Calculated properties

Ca2MgSbBi [Cmc21] was studied in DFT-PBEsol, where its bulk modulus equals 36 GPa.
ordered Ti$_{2.5}$Hf$_{0.5}$Sb [#115] was studied in DFT-PBEsol, where its bulk modulus equals 127 GPa.